PBEsol run on 3C-SiC, +2% (001) biaxial strain finished: theoretical band gap = 0.9 eV [expt.: unstrained SiC (3C, F-43m): band gap 2.2 eV (bulk)]